Computed values

1. hydroxylated hexagonal La2O3(0001) (10.0 OH/nm²), surface O atom (bonded to H and 3 La; 0.2 Å below the adsorbate-free surface's top heavy atom) beside the adsorbed product of the step O-H* + MoO2Cl2 → O-MoO2Cl* + HCl, θ = 0.83 nm⁻²: r2SCAN on r2SCAN+rVV10 geometries (remark: one of several forms of this termination; the surface is metastable, as it has a lower form; the product may have lower forms) Bader charge of O (ground state) -1.36 e
2. (-111)-oriented monoclinic HfO2 after surface hydroxylation (2.3 × 10¹⁴ terminal and 2.3 × 10¹⁴ bridging OH groups/cm²), surface O atom (bonded to 2 Hf, and to C of the adsorbate; 0.4 Å below the adsorbate-free surface's top heavy atom) beside reacted CF2 (split into CHF (with H from the slab, on O) and F (on Hf)), θ = 0.76 nm⁻²: r2SCAN on r2SCAN+rVV10 geometries (remark: other products may be lower) Bader charge of O (ground state) -1.29 e
3. amorphous SiO2 with 4.1 OH per nm², surface O atom (bonded to H and Si, and to B of the adsorbate; donating an H bond to O; 0.1 Å below the adsorbate-free surface's top heavy atom) beside intact adsorbed BH3, coverage 0.69 per nm²: r2SCAN on r2SCAN+rVV10 geometries (remark: one small patch, and a learned potential made the glass; the surface is metastable, as it has a lower form; at best metastable, as a reacted form is lower) Bader charge of O (ground state) -1.53 e, Bader charge of O (with the core hole, counting its charge) -0.90 e
4. non-crystalline InGaZnO4 carrying 6.9 OH per nm² of surface, surface O atom (bonded to 2 Zn, and to Hf of the adsorbate; 0.2 Å below the adsorbate-free surface's top heavy atom) beside the adsorbed product of the step O-H* + O-HfCl3* → (O)2HfCl2* + HCl (earlier: HfCl4 binds at O-H and loses Cl as HCl), θ = 0.86 nm⁻²: r2SCAN on r2SCAN+rVV10 geometries (remark: one small patch, and a learned potential made the glass; the surface is metastable, as it has a lower form; the product may have lower forms) Bader charge of O (ground state) -1.25 e, Bader charge of O (with the core hole, counting its charge) -0.76 e
5. hydroxylated (-111) face of monoclinic-phase ZrO2 bearing 4.5 bridging OH groups per square nanometer, surface O atom (bonded to 2 H and Zr; donating an H bond to S; 0.5 Å above the adsorbate-free surface's top heavy atom) beside reacted BuSH (split into C4H9S (on Zr) and H (on O)), θ = 0.75 nm⁻²: r2SCAN on r2SCAN+rVV10 geometries (remark: other products may be lower) Bader charge of O (ground state) -1.30 e, Bader charge of O (with the core hole, counting its charge) -0.83 e
6. bare W(110), O atom (in C5MoO5; bonded to C; one of 3 alike) of the adsorbed product of the step Mo(CO)6 → Mo(CO)5* + CO*, coverage 0.88 per nm²: r2SCAN on r2SCAN+rVV10 geometries (remark: the product may have lower forms; a charge-transfer final state, so the main line may lie higher) Bader charge of O (with the core hole, counting its charge) -0.72 e, adsorbate's gain of Bader electrons with the core hole (which overstates the charge transfer) 0.93
7. hydroxylated α-Al2O3(0001) surface with 5.1 terminal and 5.1 bridging OH groups per nm², surface O atom (bonded to H and 3 Al; 2.2 Å below the surface's top heavy atom; one of 7 alike): r2SCAN on r2SCAN+rVV10 geometries Bader charge of O (ground state) -1.53 e, Bader charge of O (with the core hole, counting its charge) -0.94 e
8. clean c-TaN(100) with a distorted structure, O atom (in OH; bonded to H, and to Ta of the surface; donating an H bond to O; one of 2 alike) of reacted H2O2 (split into 2 × OH (on Ta)), θ = 0.65 nm⁻²: r2SCAN on r2SCAN+rVV10 geometries (remark: the thin slab distorts; the surface is metastable, as it has a lower form; other products may be lower) Bader charge of O (ground state) -1.25 e, Bader charge of O (with the core hole, counting its charge) -0.80 e, adsorbate's gain of Bader electrons with the core hole (which overstates the charge transfer) 0.46, range of the initial-state O 1s shifts over the like atoms (highest less lowest) 0.29 eV